At the PBEsol on HSE06 geometries level, a Ti<sub>Zr</sub> center in baddeleyite (zirconium dioxide) (charge -1, spin 1/2, about C1 symmetry, nucleus: Zr with 7 O at 2.08 to 2.27 Å, 3.45 Å from the atom with the most spin) (remark: hardly checked against measurements for such a metal; the isotropic part lacks core polarization) shows a ⁹¹Zr anisotropic hyperfine coupling constant b (A∥ = a + 2b) of 0.31 MHz.